Calculated properties

* amorphous SiO₂ with 4.1 OH/nm², band of the Si-O stretch of OH bonded to Si (mixed with the bend of OH bonded to Si; motion of the slab's own bonds; the higher in wavenumber of 2 such; one mode per cell) at the reacting site before the step O-H* + SiMe3(OEt) → O-SiMe2(OEt)* + CH4, in-plane cell area of 1.5 nm²: rev-vdW-DF2 (remark: one small patch, and a learned potential made the glass) mean length of the bonds involved in the stretch 1.607 Å